DFT results

compound & system & functional & remark & result \\
\hline
Ru(dmbd)(CO)3 adsorbed on Ru(0001) precovered with 1.3 dmbd per nm² & 1.59 nm² cell, dmbd: 2,3-dimethylbutadiene & optB88-vdW//rev-vdW-DF2 & the same calculation in rev-vdW-DF2 missed its lab check on clean surfaces; a ligand is bound by another atom than usual & adsorption energy (negative if bound) -3.68 eV \\
SiCl4 adsorbed on α-cristobalite SiO2(101) with 4.9 F per nm² & coverage 0.61 per nm², intact & ωB97M-V//r²SCAN+rVV10 & not checked against measurements & adsorption energy (negative if bound) -0.39 eV \\
Si$_{2}$Cl$_{6}$ on hydroxylated monoclinic ZrO$_{2}$($\bar{1}$11) with 4.5 bridging OH per nm² & coverage 0.75 per nm², intact & RPBE-D3//r²SCAN+rVV10 & not checked against measurements; partly dissociated, with a bond stretched by over 18%; a bond of the surface opens & adsorption energy (negative if bound) -1.86 eV \\
pyridine adsorbed on fluorinated monoclinic HfO2(-111), with 18.3 F per nm² & coverage 0.76 per nm², intact & rev-vdW-DF2//r²SCAN+rVV10 & not checked against measurements; the surface is metastable, as it has a lower form; a bond of the surface opens & adsorption energy (negative if bound) -1.21 eV \\
adsorbed CH$_{4}$ on Si-terminated Mo$_{5}$Si$_{3}$(110) & - & rev-vdW-DF2 & this method missed its lab check & adsorption energy (negative if bound) -0.15 eV \\
Hf(NEtMe)4 adsorbed on Si(100)-(2×1), with one H on each dimer atom & coverage 0.42 per nm², intact & r²SCAN+rVV10 & not checked against measurements & adsorption energy (negative if bound) -0.71 eV \\
HBr surface species on C54-TiSi$_{2}$(131) with Si and Ti in the outermost layer (axis lengths a < b < c) & - & r²SCAN+rVV10//rev-vdW-DF2 & the same calculation in rev-vdW-DF2 missed its lab check; some starts fell apart, so it may be short-lived & adsorption energy (negative if bound) -0.22 eV \\
HCOOH adsorbed on Rh(211) precovered with 1.7 hfac per nm² & 1.78 nm² cell, hfac: hexafluoroacetylacetonate & optB88-vdW//rev-vdW-DF2 & the same calculation in rev-vdW-DF2 missed its lab check on clean surfaces; the search may have missed a lower arrangement of the layer & adsorption energy (negative if bound) -1.23 eV \\
CO adsorbed on Mo(110) precovered with 8.0 O per nm² & 1.12 nm² cell & rev-vdW-DF2 & this method missed its lab check on clean surfaces & adsorption energy (negative if bound) -1.49 eV; change in adsorption energy from the clean surface (positive if weaker) 0.48 eV \\
H$_{2}$O adsorbed on Ge(100)-(2×1) with one OH and one H per dimer, all OH on the same side of the row & coverage 0.78 per nm², intact & HSE06-D3//r²SCAN+rVV10 & not checked against measurements & adsorption energy (negative if bound) -0.66 eV \\
SiHCl3 adsorbed on Si/Ti-terminated Ti5Si3(0001) & - & RPBE//rev-vdW-DF2 & the same calculation in rev-vdW-DF2 missed its lab check; its magnetic state may differ from rev-vdW-DF2's; the program warned about an electronic state & adsorption energy (negative if bound) -1.41 eV; formation energy (against HCl(g), SiH4(g) and H2(g)) -3.55 eV \\
NH3 adsorbed on bare α-Al2O3(1-102) & coverage 0.82 per nm², intact & rev-vdW-DF2//r²SCAN+rVV10 & - & adsorption energy (negative if bound) -1.63 eV \\
CH$_{3}$CHO adsorbate on the Ni/Si-terminated NiSi(111) facet & - & r²SCAN+rVV10//rev-vdW-DF2 & the same calculation in rev-vdW-DF2 missed its lab check & adsorption energy (negative if bound) -2.28 eV; formation energy (against CH4(g), H2O(g) and H2(g)) 0.59 eV \\
AlMe3 adsorbed on GaN(0001), with three F for every four top Ga atoms & coverage 0.95 per nm², intact & RPBE-D3//r²SCAN+rVV10 & not checked against measurements; the slab has an unscreened polarization field; counts from the monomer, though the vapour can be largely dimers; at best metastable, as a reacted form is lower in r2SCAN+rVV10; a bond of the surface opens & adsorption energy (negative if bound) -2.94 eV \\
NH2 adsorbed on bare TiN(111), ending in Ti & coverage 1.08 per nm², intact & rev-vdW-DF2 & the same calculation in r2SCAN+rVV10 missed its lab check & adsorption energy (negative if bound) -4.51 eV \\
MoO$_{2}$I on Si-terminated tetragonal MoSi$_{2}$(112) & - & RPBE//rev-vdW-DF2 & the same calculation in rev-vdW-DF2 missed its lab check; the surface itself rearranges & adsorption energy (negative if bound) -3.71 eV; formation energy (against Mo(s), HI(g), H2O(g) and H2(g)) -2.45 eV \\
F-precovered Ir(111) (11.6 F per nm²) with adsorbed HCOOH & 1.03 nm² cell & RPBE//rev-vdW-DF2 & the same calculation in rev-vdW-DF2 missed its lab check on clean surfaces & adsorption energy (negative if bound) -0.80 eV; change in adsorption energy from the clean surface (positive if weaker) -0.75 eV \\
Zn(C$_{2}$H$_{5}$)(acac)/Cu(111) & acac: acetylacetonate & RPBE//rev-vdW-DF2 & the same calculation in rev-vdW-DF2 missed its lab check & adsorption energy (negative if bound) 0.58 eV; formation energy (against Zn(s), CH4(g), H2O(g) and H2(g)) 8.37 eV \\
CoCp(CO)2 adsorbed on bare rutile SnO2(110) & coverage 0.78 per nm², intact & RPBE-D3//r²SCAN+rVV10 & not checked against measurements; depends on the slab's thickness & adsorption energy (negative if bound) -1.17 eV \\
adsorbed TaI$_{4}$ on ε-TaN(10$\bar{1}$1) (N termination) & - & r²SCAN+rVV10//rev-vdW-DF2 & the same calculation in rev-vdW-DF2 missed its lab check; some starts fell apart, so it may be short-lived & adsorption energy (negative if bound) -5.76 eV; formation energy (against Ta(s), HI(g) and H2(g)) -8.12 eV \\
trifluoroacetylacetone (enol) adsorbed on bare W(110) & coverage 0.88 per nm², intact & rev-vdW-DF2 & the same calculation in r2SCAN+rVV10 missed its lab check & adsorption energy (negative if bound) -2.91 eV \\
Sn(NMe2)4 adsorbed on 4H-SiC(0001), with one H on each top Si atom & coverage 1.02 per nm², intact & HSE06-D3//r²SCAN+rVV10 & not checked against measurements & adsorption energy (negative if bound) -0.71 eV \\
Mo(CO)₆(ads) on β-Mo₂N(001) (Mo/N-term.) & - & rev-vdW-DF2 & this method missed its lab check & adsorption energy (negative if bound) -3.51 eV; formation energy (against Mo(s), CH4(g), H2O(g) and H2(g)) 7.92 eV \\
SiPh(OMe)3 adsorbed on hydroxylated anatase TiO2(001), with 4.7 terminal OH per nm² & coverage 0.39 per nm², intact & r²SCAN+rVV10 & not checked against measurements; the real surface's reconstruction is left out & adsorption energy (negative if bound) -1.58 eV \\